Q: What does PET-OMat-S (machine-learned potential) give for Ba2CoAuN2 (Pmmm)?
A: The G_VRH is 32.41 GPa, the E_VRH is 85.69 GPa, the highest Γ-point phonon frequency of the simulation cell is 699.8 1/cm, the ν_VRH is 0.322, the speed of sound (longitudinal, polycrystalline) is 4.058 km/s and the v_t (polycrystal) is 2.079 km/s.

Task: estimate the SevenNet-l3i5 (machine-learned potential) result for Pb7S2SeTe4 (R3m).
Answer: G_VRH 21.13 GPa, E_VRH 54.28 GPa, c11 68.00 GPa, c12 25.10 GPa, c13 33.05 GPa and c33 59.69 GPa

Task: estimate the PET-OMat-S (machine-learned potential) result for CsTaCl6 (F-43m).
Answer: G_VRH 1.21 GPa, E_VRH 3.34 GPa, c11 5.34 GPa, c12 3.93 GPa, c44 1.74 GPa and ν_VRH 0.373

Q: What does SevenNet-l3i5+D3(BJ) (machine-learned potential) give for LaNbO4 (I4_1/amd)?
A: The G_VRH is 32.47 GPa, the E_VRH is 88.78 GPa, the c11 is 187.9 GPa, the c12 is 51.63 GPa, the c13 is 76.87 GPa and the c33 is 228.7 GPa.

Task: estimate the r²SCAN result for Sc3In3TiSe8 (R-3m).
Answer: G_VRH 26.17 GPa, E_VRH 63.72 GPa, c11 86.17 GPa, c12 21.40 GPa, c13 17.97 GPa and c33 57.83 GPa

Q: What does PET-OMAD-S (machine-learned potential) give for Rh2Pd3Pt3 (C222)?
A: The G_VRH is 77.83 GPa, the E_VRH is 211.2 GPa, the ν_VRH is 0.357, the speed of sound (longitudinal, polycrystalline) is 4.673 km/s, the v_t (polycrystal) is 2.205 km/s and the Debye temperature (elastic) is 303.7 K.

Q: What does MACE-MPA-0 (machine-learned potential) give for U3Fe2NiAl3 (P-62m)?
A: The G_VRH is 44.45 GPa, the E_VRH is 118.1 GPa, the c11 is 149.8 GPa, the c12 is 80.76 GPa, the c13 is 97.52 GPa and the c33 is 203.8 GPa.

Q: What does GGA-PBEsol give for In2AlSbAs2 (Imm2)?
A: The G_VRH is 26.87 GPa, the E_VRH is 69.27 GPa, the ν_VRH is 0.289, the H_V (empirical estimate) is 4.058 GPa, the speed of sound (longitudinal, polycrystalline) is 4.196 km/s and the v_t (polycrystal) is 2.286 km/s.

Task: estimate the r²SCAN result for Cd3STe2 (Imm2).
Answer: G_VRH 15.13 GPa, E_VRH 40.91 GPa, ν_VRH 0.352, speed of sound (longitudinal, polycrystalline) 3.486 km/s and v_t (polycrystal) 1.665 km/s

Task: estimate the HSE result for BiGa2FeO6 (R3) (remark: not the ground state).
Answer: G_VRH 70.30 GPa, E_VRH 185.4 GPa, c11 308.1 GPa, c12 154.4 GPa, c13 95.81 GPa and c33 248.1 GPa

Task: estimate the MACE-MPA-0 (machine-learned potential) result for Nb7Ge (I4/mmm).
Answer: G_VRH 31.79 GPa, E_VRH 90.09 GPa, c11 233.4 GPa, c12 174.7 GPa, c13 149.6 GPa and c33 222.2 GPa

Q: What does SevenNet-0+D3(BJ) (machine-learned potential) give for Hf4TiS5Se5 (P3m1)?
A: The G_VRH is 23.99 GPa, the E_VRH is 60.55 GPa, the c11 is 113.9 GPa, the c12 is 33.56 GPa, the c13 is 16.85 GPa and the c33 is 52.20 GPa.

Task: estimate the PET-OMat-S (machine-learned potential) result for GeSi2C2Sn (I-4m2).
Answer: G_VRH 71.76 GPa, E_VRH 177.6 GPa, c11 193.5 GPa, c12 54.82 GPa, c13 80.68 GPa and c33 197.3 GPa

Task: estimate the HSE result for LaCr2AlO6 (R3) (remark: not the ground state).
Answer: G_VRH 100.6 GPa, E_VRH 258.2 GPa, c11 351.7 GPa, c12 144.0 GPa, c13 123.0 GPa and c33 312.1 GPa

Task: estimate the MACE-MPA-0 (machine-learned potential) result for ErTi3N4 (P6_3/mmc).
Answer: G_VRH 156.6 GPa, E_VRH 384.6 GPa, c11 427.5 GPa, c12 121.3 GPa, c13 140.9 GPa and c33 463.0 GPa

Task: estimate the PET-OMAD-S (machine-learned potential) result for Sn3SiC (Ima2).
Answer: G_VRH 16.83 GPa, E_VRH 47.07 GPa, ν_VRH 0.398, speed of sound (longitudinal, polycrystalline) 3.909 km/s, v_t (polycrystal) 1.607 km/s and Debye temperature (elastic) 198.9 K

Task: estimate the PET-OMat-S (machine-learned potential) result for FeNi4Cu2 (C2/m).
Answer: G_VRH 76.51 GPa, E_VRH 199.6 GPa, ν_VRH 0.304, speed of sound (longitudinal, polycrystalline) 5.531 km/s, v_t (polycrystal) 2.934 km/s and Debye temperature (elastic) 437.0 K

Task: estimate the PET-MAD-S 1.6 (machine-learned potential) result for HfTiAsP (P6_3mc).
Answer: G_VRH 84.01 GPa, E_VRH 206.6 GPa, c11 212.2 GPa, c12 73.46 GPa, c13 91.68 GPa and c33 206.9 GPa

Q: What does SevenNet-l3i5 (machine-learned potential) give for FeAlSe3 (Cmc2_1) (remark: doubtful: it relaxed to a cell whose proportions differ from the given one's by over 8%)?
A: The G_VRH is 29.33 GPa, the E_VRH is 69.56 GPa, the ν_VRH is 0.186, the speed of sound (longitudinal, polycrystalline) is 3.754 km/s, the v_t (polycrystal) is 2.332 km/s and the Debye temperature (elastic) is 283.4 K.

Q: What does SevenNet-l3i5 (machine-learned potential) give for V2Ru (P-3m1)?
A: The G_VRH is 41.09 GPa, the E_VRH is 115.9 GPa, the c11 is 338.1 GPa, the c12 is 209.0 GPa, the c13 is 133.2 GPa and the c33 is 325.3 GPa.

Task: estimate the PET-OMat-S (machine-learned potential) result for Rh4Ni (R-3m).
Answer: G_VRH 129.2 GPa, E_VRH 326.9 GPa, c11 430.9 GPa, c12 147.6 GPa, c13 128.5 GPa and c33 420.3 GPa

Q: What does EAM (force field) give for ZrPd8 (I4/mmm)?
A: The G_VRH is 34.54 GPa, the E_VRH is 96.33 GPa, the c11 is 215.4 GPa, the c12 is 104.7 GPa, the c13 is 140.0 GPa and the c33 is 172.3 GPa.

Q: What does SevenNet-l3i5 (machine-learned potential) give for Lu4Co2NiZn (R-3m) (in the unit cell of Sc4Co2NiZn)?
A: The G_VRH is 34.71 GPa, the E_VRH is 96.98 GPa, the c11 is 200.5 GPa, the c12 is 137.3 GPa, the c13 is 135.6 GPa and the c33 is 193.3 GPa.

Task: estimate the MACE-MPA-0 (machine-learned potential) result for Mn2FeGe (P4/mmm).
Answer: G_VRH 66.34 GPa, E_VRH 168.2 GPa, c11 160.5 GPa, c12 78.62 GPa, c13 109.7 GPa and c33 190.4 GPa

Q: What does PET-OMat-S (machine-learned potential) give for V2Ir5Mn (Amm2)?
A: The G_VRH is 152.9 GPa, the E_VRH is 380.9 GPa, the ν_VRH is 0.245, the speed of sound (longitudinal, polycrystalline) is 5.168 km/s, the v_t (polycrystal) is 3.001 km/s and the Debye temperature (elastic) is 414.7 K.

Q: What does SevenNet-0 (machine-learned potential) give for MgGeIn2Ga2O8 (Cm) (remark: doubtful: it relaxed to a cell whose proportions differ from the given one's by over 8%)?
A: The G_VRH is 35.28 GPa, the E_VRH is 96.10 GPa, the ν_VRH is 0.362, the speed of sound (longitudinal, polycrystalline) is 5.401 km/s, the v_t (polycrystal) is 2.512 km/s and the Debye temperature (elastic) is 361.9 K.

Task: estimate the PET-MAD-S 1.6 (machine-learned potential) result for Nb10Pb7 (P-31m).
Answer: G_VRH 53.82 GPa, E_VRH 139.1 GPa, c11 189.3 GPa, c12 88.88 GPa, c13 73.48 GPa and c33 158.6 GPa

Task: estimate the MACE-MPA-0 (machine-learned potential) result for Ru6CoSi7 (P4/mmm).
Answer: G_VRH 108.9 GPa, E_VRH 291.2 GPa, c11 509.0 GPa, c12 191.3 GPa, c13 192.2 GPa and c33 515.0 GPa

Task: estimate the PET-OMat-S (machine-learned potential) result for La2PdPtGe2N2 (P-4m2).
Answer: G_VRH 41.69 GPa, E_VRH 112.2 GPa, c11 132.6 GPa, c12 102.6 GPa, c13 107.6 GPa and c33 231.7 GPa

Q: What does CHGNet 0.3.0 (machine-learned potential) give for Ba3MnBi2O9 (P-3m1)?
A: The G_VRH is 40.31 GPa, the E_VRH is 107.2 GPa, the c11 is 157.6 GPa, the c12 is 75.84 GPa, the c13 is 79.15 GPa and the c33 is 159.8 GPa.

Q: What does PET-OMat-S (machine-learned potential) give for ZrPtSi (P63mc)?
A: The G_VRH is 68.77 GPa, the E_VRH is 180.4 GPa, the c11 is 263.5 GPa, the c12 is 144.1 GPa, the c13 is 110.2 GPa and the c33 is 202.6 GPa.

Q: What does PET-OMat-S (machine-learned potential) give for Y2Cu3Al (R-3m)?
A: The G_VRH is 34.03 GPa, the E_VRH is 88.82 GPa, the c11 is 129.2 GPa, the c12 is 44.68 GPa, the c13 is 51.60 GPa and the c33 is 129.2 GPa.